## Ca3Mg7Ag4 [C2/m], Zn substituting for Mg (site 4 of 4), 1 in 21
HSE06 results
D(E) averaged from about 0.4 eV below to about 0.4 eV above EF: 0.449 states/eV per atom

## LaCu4AsP2 [P4/nmm, #129], neutral point defect Cu(i), 32-atom simulation cell
PBEsol results
D(E) averaged from about 0.4 eV below to about 0.4 eV above EF: 0.173 states/eV per atom

## Sc2Zr2BiAs [I4mm, #107], neutral point defect Zr(Sc) (9-fold site), 30-atom simulation cell
r²SCAN+SOC results
D(E) averaged from about 0.4 eV below to about 0.4 eV above EF: 0.797 states/eV per atom

## L12-ordered Au3Cu, point defect Pd(Cu), dopant: Pd, 6.25%
PBEsol results
D(E) averaged from about 0.4 eV below to about 0.4 eV above EF: 0.264 states/eV per atom